Simulation summary

LiSm2OsO6 (No. 14) by DFT-HSE06 => mean altermagnetic spin-splitting energy calculated with the HSE06 hybrid functional 0.0185 eV